DFT results

MnAu3Al2 [Cmmm] by DFT (r2SCAN) => occupation n_3d per Mn atom 5.6, E_F-referenced center of mass of the occupied Mn 3d partial DOS -3.36 eV, occupation n_5d per Au atom 9.6, E_F-referenced center of mass of the occupied Au 5d partial DOS -5.75 eV, occupation n_3p per Al atom 2.5, E_F-referenced center of mass of the occupied Al 3p partial DOS -4.83 eV
AgBaGdSeTe2 [Cmcm] by hybrid DFT (HSE06) => theoretical smallest direct band-gap energy E_g,dir 1.49 eV, theoretical E_g (with SOC) 1.32 eV